First-principles data

Calculations on a (1 0 0) slab of NaNpCO₅ (Pmn2₁) (4.9 Å thin film) with PBEsol+U+D3(BJ) yield a largest atomic spin magnetic moment of 1.478 μB.
Calculations on Cu4Zn2Sn2CSe7 (Cm) (middle pair) with PET-OMAD-S (machine-learned potential) yield a pairwise interaction energy ΔE_int (positive = repulsive) of 0.149 eV.
Calculations on a (110) film of Mg3PdZn (about 9 Å thick (on the ordered crystal's own axes), with Al for the outermost Mg) with DFT-r2SCAN yield a calculated energy gap of 0.0 eV.
With rMS-RPBEl, we obtain for a (11-20) slab of KBiSSe (R3m) (6.2 Å thin film) an electron affinity (EA) of 3.0 eV.